Simulation summary

1. germanium oxide (C2/c, no. 15): PBEsol+D3(BJ) (remark: doubtful) harmonic mean of the directional hole effective masses 5.259 m₀
2. Si<sub>2</sub>NbTa<sub>2</sub>C<sub>5</sub> (Imm2, no. 44): PET-OMAD-S (machine-learned potential) formation energy per atom -0.12 eV atom⁻¹
3. vanadium boride (V<sub>2</sub>B<sub>3</sub>) (Cmcm, no. 63), +4.5% [001]/[010] shear strain: DFT-r2SCAN DOS near E<sub>F</sub> (about ±0.2 eV) 0.376 states/eV per atom, elastic strain energy 13.61 meV atom⁻¹, shear stress 11.73 GPa
4. 2H-aluminium nitride, at 12 GPa: DFT-PBE harmonic mean of the directional hole effective masses 0.680 m₀
5. Li4Co4PAs3 (Amm2): MACE-MPA-0 (machine-learned potential) formation energy per atom -0.55 eV atom⁻¹
6. ordered In<sub>0.5</sub>Ga<sub>0.5</sub>N (Pmn2<sub>1</sub>, no. 31), (001) plane strained biaxially by -2%: PET-OMat-S (machine-learned potential) elastic strain energy 11.12 meV atom⁻¹, average in-plane normal stress (+ tensile, − compressive) -6.671 GPa
7. zinc tungsten nitride (Zn<sub>3</sub>WN<sub>4</sub>) (Pm, no. 6): MACE-MPA-0 (machine-learned potential) relative energy vs. Pmn21 ordering 145.4 meV atom⁻¹
8. Na4Br3Cl (Pm-3m), on the lattice of Ag4Br3Cl: DFT-HSE06 calculated smallest direct gap 5.793 eV
9. IrCo<sub>7</sub> intermetallic (Fmmm, no. 69): PET-OMat-S (machine-learned potential) lowest Γ-point phonon frequency excluding acoustic modes (imaginary reported as negative) 112.7 cm^-1
10. NbWMo<sub>2</sub> intermetallic (P2/m, no. 10), (001) plane strained biaxially by +1%: DFT-PBE DOS near E<sub>F</sub> (about ±0.2 eV) 0.473 states/eV per atom, avg. Fermi velocity v<sub>F</sub> 7.051 10⁵ m/s, elastic strain energy 3.825 meV atom⁻¹, average in-plane normal stress (+ tensile, − compressive) 3.721 GPa
11. Sr<sub>4</sub>As<sub>2</sub>O (I4/mmm, no. 139): MACE-MPA-0 (machine-learned potential) atomic volume 27.9 Å^3/atom
12. α-MoB2 (P6/mmm): rVV10 DOS near E<sub>F</sub> (about ±0.2 eV) 0.502 states/eV per atom, avg. Fermi velocity v<sub>F</sub> 6.406 10⁵ m/s
13. strontium cobalt zirconium oxide (SrCo<sub>2</sub>ZrO<sub>6</sub>) (P4/mmm, no. 123): DFT-PBEsol (remark: doubtful) DOS near E<sub>F</sub> (about ±0.2 eV) 0.427 states/eV per atom
14. lead zirconium hafnium oxide (Pb<sub>2</sub>ZrHfO<sub>6</sub>) (Pmm2, no. 25): MACE-MPA-0 (machine-learned potential) atomic volume 14.9 Å^3/atom
15. Zn<sub>4</sub>SSe<sub>2</sub>Te (I-4, no. 82), +2.25% uniaxial strain parallel to [100]: HSE06@PBE calculated energy gap 2.00 eV
16. niobium nickel silicide (NbNiSi) (F-43m, no. 216), (111) plane strained biaxially by -0.75%: LDA (VWN) DOS near E<sub>F</sub> (about ±0.2 eV) 0.892 states/eV per atom, avg. Fermi velocity v<sub>F</sub> 3.240 10⁵ m/s